Computed values

Task: estimate the MACE-MPA-0 (machine-learned potential) result for TlGaAl3O8 (Cm).
Answer: bulk modulus B 119 GPa

Q: What does DFT (r2SCAN) give for HfCoSi (Pnma) (under biaxial strain of -2% in the (010) plane)?
A: The cell volume per atom is 13.8 Å3/atom.

When unstrained NbO2 (I41/a) is measured, the band gap is 0.88 eV.
Task: estimate the DFT-PBEsol result for NbO2 (I41/amd) (+3% biaxial strain in the (001) plane).
Answer: calculated band gap E_g 0.00 eV

Task: estimate the DFT-PBEsol result for Sn9Si2C (P3m1).
Answer: cell volume per atom 28.8 Å3/atom

Task: estimate the r2SCAN+D3(BJ) result for C10H6As4O4 (Fmmm) (under biaxial strain of -2.4% in the (001) plane).
Answer: maximum distance from H to its first-shell neighbors 1.076 angstrom

Task: estimate the DFT-PBEsol result for BaCu2O2 (I41/amd) (same cell size and shape as SrCu2O2) (remark: doubtful: two programs disagree under PBEsol).
Answer: calculated band gap E_g 1.12 eV

Q: What does DFT-PBEsol give for cotunnite (PbCl2) (Pnma) ([010]–[100] shear strain: +0.75%) (remark: doubtful)?
A: The conduction-band effective mass is 0.59 m_e.

Task: estimate the DFT-PBEsol result for Y4Ir3Au (P4/mmm) (at 1.5 GPa).
Answer: calculated band gap E_g 0.00 eV

Task: estimate the hybrid DFT (HSE06) result for W2GaC (P63/mmc).
Answer: lowest optical phonon frequency at Γ (imaginary shown as negative) 59.03 1/cm

Q: What does EAM (force field) give for TiCo4Pt (F-43m)?
A: The G_H is 74.65 GPa, the polycrystalline Young's modulus (Hill) is 199.7 GPa, the elastic tensor component C11 is 282.5 GPa, the elastic tensor component C12 is 166.4 GPa, the elastic tensor component C44 is 88.35 GPa and the VRH Poisson's ratio is 0.338.

Task: estimate the SCAN+rVV10 result for Ca2CdH6 (I4/mmm).
Answer: cell volume per atom 11.2 Å3/atom

In experiments on NbS2 (phase not stated), the formation enthalpy is -356 kJ/mol (298.15 K).
Q: What does r2SCAN+D3(BJ) give for NbS2 (P63mc)?
A: The ΔE_f is -1.24 eV atom⁻¹.

Task: estimate the MS0 result for Fe2Pt3Al (Cmmm) (spin-polarized, FM).
Answer: total magnetic moment per atom 1.15 μB per atom

Task: estimate the B3LYP result for SrGe2I6 (C2/m) (under biaxial strain of -2% in the (001) plane).
Answer: calculated band gap E_g 3.37 eV

Q: What does DFT (LDA) give for NiTi austenite?
A: The D(E) averaged from about 0.2 eV below to about 0.2 eV above E_F is 1.349 states/eV per atom and the average v_F is 3.543 10⁵ m/s.

Task: estimate the mTASK result for Fe3Sn2Ge (P6/mmm) (two-up, one-down spin sequence) (remark: doubtful).
Answer: total magnetic moment per atom 0.43 μB per atom

Q: What does rev-vdW-DF2 give for SnSi4C3Ge2 (Imm2) (under biaxial strain of +0.5% in the (100) plane)?
A: The D(E) averaged from about 0.2 eV below to about 0.2 eV above E_F is 0.172 states/eV per atom, the energy relative to the unstrained structure is 0.215 meV per atom and the average in-plane stress (tensile positive) is 0.490 GPa.

Task: estimate the DFT (r2SCAN) result for NaLiGaSbS4 (P2/m).
Answer: harmonic mean of the directional hole effective masses 0.535 m_e

Q: What does rigid-ion Morse (force field) give for Li4CrFe3O8 (P2/m) (under biaxial strain of -2.4% in the (001) plane)?
A: The cell volume per atom is 8.4 Å3/atom.

Task: estimate the rMS-RPBEl result for Hf4PtSe5Te5 (P3m1) (remark: doubtful: it includes the strain energy of another functional's geometry).
Answer: ΔE_f -0.90 eV atom⁻¹

Task: estimate the HISS result for Y3Ni4Pb4 (Immm).
Answer: D(E) averaged from about 0.4 eV below to about 0.4 eV above E_F 0.422 states/eV per atom

Q: What does MACE-MPA-0 (machine-learned potential) give for MnCo2Ir2ZnGa2 (P4mm)?
A: The elastic tensor component C44 is 118.9 GPa, the VRH Poisson's ratio is 0.302, the longitudinal wave velocity of the polycrystalline aggregate is 5.075 km s⁻¹, the transverse acoustic velocity v_T in polycrystalline form is 2.703 km s⁻¹ and the θ_D from the mean sound velocity is 382.1 K.

Task: estimate the DFT (r2SCAN) result for Cd2Ga2Sn3 (P-1) (P-1-type order, 50% pairs of dissimilar atoms).
Answer: cell volume per atom 24.3 Å3/atom

Q: What does DFT (LDA) give for B2 LaSb?
A: The D(E) averaged from about 0.2 eV below to about 0.2 eV above E_F is 0.825 states/eV per atom and the average v_F is 3.467 10⁵ m/s.